Computed values

According to PBE0, Ba2Sn3O8 (space group C2/m) (remark: without LO-TO splitting) has a top zone-centre optical mode of 630 cm-1.
According to HSEsol, GaAl3As4 (space group P-43m) (remark: without LO-TO splitting) has a top zone-centre optical mode of 387 cm-1.
According to r²SCAN+rVV10, In7AlAs8 (space group F-43m) (remark: without LO-TO splitting) has a top zone-centre optical mode of 322 cm-1.
At the r²SCAN+U level, the calcium vanadium oxide Ca₂V₃O₈ (space group C2/m) (remark: without LO-TO splitting) shows a top zone-centre optical mode of 718 cm-1.
According to r²SCANh, Al3 Er1 N4 O3 Si1 Sr1 (space group P6₃mc) (remark: without LO-TO splitting) has a top zone-centre optical mode of 961 cm-1.
At the r²SCAN0 level, double perovskite Sr₂AlTaO₆ (space group Fm3̄m) (remark: without LO-TO splitting) shows a top zone-centre optical mode of 901 cm-1.
At the r²SCANh level, LiBiO3 (space group Pccn) (remark: without LO-TO splitting) shows a top zone-centre optical mode of 687 cm-1.
At the HSEsol level, ordered Mg₀.₄Cd₀.₂Zn₀.₄Se (space group Imm2) (remark: without LO-TO splitting) shows a top zone-centre optical mode of 311 cm-1.